DFT results

According to PBEsol, the Br$_\text{C}$ defect in 3C-carborundum (space group F$\bar{4}$3m) (charge +3) (remark: from a small supercell, whose images affect the defect strongly) has a separation between the bromine atom and each of its 4 nearest silicon atoms of 2.32 angstrom and a longitudinal force constant Φ$_{L}$(Br–Si) for the 4 Si atoms nearest to Br of 6.2 eV/Å².